Calculated properties

amorphous 10:1:1 indium-gallium-zinc oxide, O atom (bonded to 4 In; 3.94 Å from the defect) at an O vacancy holding one H (charge +1; as H on metal; the missing O was bonded to 4 In; nearest metals In at 2.0 Å, In at 2.3 Å, In at 2.6 Å, In at 2.7 Å and Ga at 3.4 Å) / r2SCAN (remark: not checked against measurements; a learned potential made the glass; without the cell's charged background, about 0.2 eV higher per unit of positive charge; with the core hole its sign may differ) / initial-state O 1s binding-energy shift (relative to its element's mean in the defect-free film) 0.36 eV / initial-state O 1s binding-energy shift (relative to the same atom without the defect) 0.10 eV
B in place of one Ti atom in the top plane of the Si/Ti-terminated C54-TiSi2(131) surface, axes a < b < c, B relaxes off the site / RPBE on rescaled rev-vdW-DF2 geometries (remark: the same calculation in rev-vdW-DF2 missed its lab check on pure metals; metastable, as the impurity lies lower away from the site) / substitution energy (B taken from gaseous BH3 minus 3/2 H2, Ti returned to solid Ti) 1.69 eV
the (10-14) twin boundary in corundum Al2O3 / PBEsol (remark: from thin grains and few k-points, so it can be tenths of an eV off; the two grains' band edges are offset, which narrows the gap) / calculated band gap 5.05 eV
gas-phase reaction CH3CH2OH + cyclo[CH2SiH2CH2SiH2] → CH3CH2OSiH2CH2SiH2CH3, second reactant: a molecular model of a carbosilane ring of two Si; surface modeled: a low-k organosilicate / PBE0-D3(BJ)//ωB97X-D3(BJ) (remark: not checked against measurements) / activation enthalpy at 298 K (from separated reactants, singlet path) 100.3 kJ/mol
HfO2 in the antipolar Pbca phase with Sn substituting on 6.25% of cation sites and uncompensated V_O on 1.56% of O sites, fully relaxed Hf30Sn2O63 supercell, one special quasi-random structure / LDA (remark: not checked against measurements) / energy relative to the polar Pca21 phase -13.4 meV per formula unit
cubic rocksalt (B1) GaN with zinc and silicon substituting 16.7% and 16.7% of the cations, respectively, fully relaxed Ga32Zn8Si8N48 supercell, one special quasi-random structure / r²SCAN+rVV10 / volume per cation site 18.35 Å³
wurtzite GaN, complex of the F interstitial and the Ga vacancy, most stable configuration of each charge state / r2SCAN (remark: not checked against measurements) / lowest principal value of the elastic dipole (positive if it expands the crystal) (charge -1, Fermi level at the valence band top) 5.1 eV / middle principal value of the elastic dipole (positive if it expands the crystal) (charge -1, Fermi level at the valence band top) 8.3 eV / highest principal value of the elastic dipole (positive if it expands the crystal) (charge -1, Fermi level at the valence band top) 11.9 eV
crystalline LiF in Fm-3m, etch reaction LiF(s) + 2 NH3(g) → LiF(NH3)2(g) / r²SCAN+rVV10 / overall reaction energy per atom removed 1.36 eV
amorphous InGaZnO4 (cooled at 3 K/ps), In atom (bonded to 6 O and 1 H; to 6 O without the defect; 1.98 Å from the defect) at interstitial H (charge -1; as H on metal; nearest metals Zn at 1.8 Å, In at 2.0 Å, Zn at 2.1 Å, Ga at 3.1 Å and Ga at 3.4 Å) / r2SCAN (remark: not checked against measurements; a learned potential made the glass; usually not the lowest form at this charge; includes a lasting rearrangement of the glass; without the cell's charged background, about 0.2 eV higher per unit of positive charge; with the core hole its sign may differ) / initial-state In 1s binding-energy shift (relative to its element's mean in the defect-free film) 0.37 eV / initial-state In 1s binding-energy shift (relative to the same atom without the defect) 0.14 eV
LaF3(0001), reaction La* + 3 F* + 2 SiBr4(g) → La vacancy + LaFBr2(g) + 2 SiFBr3(g) at a top La atom (originally bonded to 9 F), 1.33 nm² cell / rev-vdW-DF2//r²SCAN+rVV10 (remark: r2SCAN+rVV10 missed its lab check on which materials etch) / overall reaction energy per atom removed 4.45 eV
bare Pt(111), reaction HfCl4 → HfCl3* + Cl* at a full inhibitor layer of trimethoxy(propyl)silane (bound by Si(nPr)(OMe)3 → SiC6H15O3* + ½ H2; 1.8 per nm²), 1.67 nm² cell / r²SCAN+rVV10 (remark: not checked against measurements; the top may be a constrained point on the way into the layer) / transition-state energy (relative to the separated reactants) -0.92 eV / shift of the transition-state energy by the inhibitor (inhibited less uninhibited surface, each at its best site) 0.76 eV
the reaction Si2H6* → 2 SiH3* on Mo(110) precovered with 10.7 O per nm², 1.12 nm² cell / rev-vdW-DF2 (remark: this method missed its lab check on clean surfaces' barriers; the layer rearranges into a higher form than its reference, and a lower one may exist; an adsorbate has partly split; an adsorbed state may be short-lived; it may split as it lands; the layer has a lower arrangement that the search missed) / activation barrier from the adsorbed reactant 0.58 eV
4H-SiC, Se-for-C substitution, h configuration on the C sublattice, M(q = +2) = 0 μ_B, M(q = +1) = 1 μ_B / r2SCAN (remark: such values missed their lab check) / relaxation energy (charge +2, from the geometry of charge +1) 0.62 eV / Huang Rhys factor (charge +2, from the geometry of charge +1) 12 / effective phonon energy (charge +2, along the +2/+1 configuration coordinate) 48 meV / effective phonon energy (charge +1, along the +2/+1 configuration coordinate) 39 meV / emission width at 0 K (hole capture at charge +1) 0.47 eV
amorphous ternary oxide containing indium and zinc in a mole ratio of 1 to 1, O atom (neighbours In at 2.07 Å (which has 5 O), Zn at 2.12 Å (4 O), In at 2.21 Å (6 O), In at 2.55 Å (5 O); 2.93 Å from the defect) at an O vacancy (charge +2; the missing O was bonded to 3 In; nearest metals In at 1.9 Å, In at 2.1 Å, In at 2.6 Å, Zn at 2.9 Å and Zn at 3.3 Å) / LAK with a full core hole on r²SCAN geometries (remark: such values missed their lab check; a learned potential made the glass) / shift of the onset of the O K-edge absorption (relative to the same atom without the defect) -0.31 eV / shift of the centroid of the O K-edge absorption (relative to the same atom without the defect) -0.12 eV
β-ZrF4(100) with one added ZrF4 unit, reaction ZrCl* + F* + HCl(g) → ZrCl2* + HF(g) at the added Zr atom (originally bonded to 6 F), 1.54 nm² cell / RPBE//r²SCAN+rVV10 (remark: not checked against measurements) / reaction energy of the ligand's uptake 0.39 eV
gaseous (ethyldimethylamine)trihydridoaluminium (AlH3(NEtMe2)), C atom (bonded to 2 H, N and C), free molecule / HSE06 ΔSCF on r²SCAN+rVV10 geometries (remark: its lab check passed, but lacked some of these elements) / core-level C 1s binding energy (from the vacuum level, calibrated to one measured line) 292.10 eV / core-level C 1s binding-energy shift (relative to C bonded to 4 H in gaseous CH4) 1.26 eV
the aqueous conversion of [Ta(C2H3O2)(OH)4(H2O)] (octahedral, singlet, ligand bound by 1 carboxyl O) to [Ta(C2H3O2)(OH)4] (octahedral, singlet, ligand bound by 2 carboxyl O), balanced by liquid water; ligand, in any protonation state: acetate / r²SCAN-D4/SMD//B3LYP-D4 with no outer waters (remark: not checked against measurements) / standard Gibbs energy change at 25 °C 10.9 kJ/mol
tetragonal P42/nmc Hf0.5Zr0.5O2 with Ce substituting 6.25% of the cations, -3% biaxial strain relative to the polar phase's (001) plane, lowest-energy orientation for this phase, one Hf15Zr15Ce2O64 SQS cell / r²SCAN+rVV10 (remark: this method missed its lab check) / mean static permittivity (at fixed strain) 44.6 / static permittivity normal to the film (at fixed strain, with its fourfold axis along the film's normal) 18.5 / lowest principal static permittivity (at fixed strain) 18.5 / middle principal static permittivity (at fixed strain) 50.1 / highest principal static permittivity (at fixed strain) 65.0
MoO2 adsorbed on the Si-terminated Mo3Si(110) surface / RPBE//rev-vdW-DF2 (remark: the same calculation in rev-vdW-DF2 missed its lab check on binding energies) / harmonic free energy of adsorption at 10 Pa (200 °C) -3.20 eV / harmonic free energy of adsorption at 10 Pa (300 °C) -2.91 eV / harmonic free energy of adsorption at 10 Pa (400 °C) -2.62 eV
the W-terminated WC-type WC(0001) / fcc Ir(111) junction, listed from the bottom up, matched at 12:13 surface cells, strained by up to 1.5%, each crystal's close-packed rows turned from the last one's by 16° / LAK + Landauer transport (remark: the same calculation in r2SCAN missed its lab check on sharp joins of pure metals; an idealized interface) / specific resistance 6.49 fΩ m² / mean electron reflection probability (incident from the lower WC) 46.7 % / mean electron reflection probability (incident from the upper Ir) 94.0 % / Landauer conductance per area 0.1084 ×10¹⁵ S/m²
Ba replacing Al at the 180° (10-10) DW in wurtzite-phase AlN, zigzag IDB*, defect charge -1 e, 1 defect/93 Å² of domain wall, wall constrained to stay flat while moving / r²SCAN on r²SCAN+rVV10 geometries (remark: not checked against measurements; uncorrected for its images' field, which can attract the wall) / barrier for the wall to step through the defect (easier direction) 3.942 eV / barrier for the wall to step through the defect (harder direction) 4.032 eV / highest overall climb for the wall to pass the defect (easier direction) 4.197 eV / highest overall climb for the wall to pass the defect (harder direction) 4.316 eV
gaseous Ru(C2H4)(CO)⁺, doublet, cation of: carbonyl(ethylene)ruthenium / B2GP-PLYP-D3(BJ)//ωB97X-D3(BJ) / electronic energy of the quartet relative to the doublet 0.39 eV
Si-I, complex of a Si vacancy and a substitutional Ge dopant, charge +1, spin 1/2, about Cs symmetry, nucleus: Si with 4 Si at 2.36 Å, 5.92 Å from the atom with the most spin / r²SCAN on HSE06 geometries (remark: sensitive to the k-mesh; the isotropic part lacks core polarization) / isotropic ²⁹Si hyperfine coupling a -13.0 MHz / axial ²⁹Si hyperfine coupling b (A∥ = a + 2b) -2.09 MHz
a-MoO3 with 4.1 OH/nm² (Mo native oxide model), reaction [C2H5O]* + MoCl5 → Cl* + [C2H5O]MoCl4 at a full inhibitor layer of ethanol (bound by EtOH + OH* → C2H5O* + H2O; 3.4 per nm²), A = 1.46 nm², P = 10 Pa / transition-state theory on optB88-vdW//r²SCAN+rVV10 (remark: not checked against measurements; from a constrained structure, not a true saddle; in the adsorbed product the ligand only bridges to the surface; one patch of a glass that a learned potential made; the products lie above the transition state; with estimated vibrations) / log10 of the net rate per site in s⁻¹, ignoring competing reactions (250 °C) 4.1 / log10 of the net rate per site in s⁻¹, ignoring competing reactions (400 °C) 4.1 / log10 of the net rate per site in s⁻¹, ignoring competing reactions (550 °C) 3.9
gas-phase reaction BMeCl2 → BMeCl + Cl / PBE0-D3(BJ) (remark: not checked against measurements) / bond dissociation enthalpy at 298 K 500.9 kJ/mol / reaction entropy at 298 K and 1 bar 147 J/(mol K)
reaction Ti(CH3)(Cp)* → Ti(Cp)* + CH3* on Si-terminated TiSi(210) (axes b < c < a) / RPBE//rev-vdW-DF2 (remark: this method puts whole depositions too far uphill) / reaction energy (each species adsorbed separately) 0.64 eV
HfO2 (Pca2₁) doped with Ti at 6.25% of the cation sublattice, zero stress, single Hf30Ti2O64 SQS, single domain, axis 1 ∥ long axis, axis 3 ∥ P (fluorite reference) / r2SCAN (remark: not checked against measurements) / elastic constant C44 93 GPa / elastic constant C55 82 GPa / elastic constant C66 131 GPa
gas-phase ligand exchange Ir(acac)(CO)2 + AlI3 → IrI(CO)2 + Al(acac)I2, acac: acetylacetonate / ωB97M-V on a saddle from the learned potential OrbMol-v2 (remark: not checked against measurements; DFT didn't confirm this saddle) / transition-state electronic energy relative to the separated reactants (singlet path, step 2 of 2) -133.8 kJ/mol
single gas-phase pair of neutral He and Os atoms, lowest-energy state found, with respect to the isolated atoms / scalar-relativistic r²SCAN (remark: not checked against measurements) / interaction energy (0.1 Å apart) 9339.2 eV / interaction energy (0.125 Å apart) 6377.2 eV / interaction energy (0.15 Å apart) 4549.8 eV / interaction energy (0.2 Å apart) 2518.0 eV / interaction energy (0.25 Å apart) 1530.5 eV / interaction energy (0.3 Å apart) 1001.8 eV
an O vacancy holding one H in amorphous In-Ga-Zn oxide (In:Ga:Zn = 2:3:1), mean over sites / HSE06 (remark: a learned potential made the glass; not checked against measurements; leaves out levels buried in the valence band, so may be too shallow; some of its traps are shallow in r2SCAN, and may ionise in a larger cell) / filled Kohn-Sham defect level relative to the conduction band minimum (charge -1) -1.09 eV
solid Ni(C4H10O2PS2)2 (C4H10O2PS2 has SMILES CCOP(=S)([S-])OCC), crystal of discrete molecules packed in P21/c, 2 f.u. in the primitive cell / r²SCAN+rVV10//rev-vdW-DF2 (remark: the same calculation in rev-vdW-DF2 missed its lab check on differences between like compounds) / static sublimation energy (no vibrations) 162.3 kJ/mol / sublimation enthalpy at 298 K 159.0 kJ/mol
TiN(001)/P4mm-BaTiO3(001)/TiN(001) capacitor under short-circuit boundary conditions, 17 cation planes thick, ending in BaO, rock-salt TiN strained to fit the film, abrupt single-domain model / PBEsol with a finer k-mesh on r²SCAN+rVV10 geometries (remark: the same calculation in r2SCAN+rVV10 missed its lab check; the electrode is strained by up to 6.1%; carriers spilled into the film in r2SCAN+rVV10, so barriers and fields reflect a pinned band edge, not the interface; includes any change in the interface's bonding) / change in the electron barrier on polarization switching (pointing away from the electrode minus toward it) -0.55 eV